Calculated properties

PBEsol ΔSCF on r²SCAN+rVV10 geometries predicts that a surface Ti atom (bonded to 5 O, and to N of the adsorbate; 1.5 Å below the adsorbate-free surface's top heavy atom) beside intact adsorbed imidazole on hydroxylated anatase TiO2(001), with 4.7 terminal OH per nm² (coverage 0.78 per nm²) (remark: the real surface's full reconstruction is left out; less sure for a transition metal in a compound) has a Ti 2p3/2 binding energy shift relative to the substrate peak of 0.01 eV.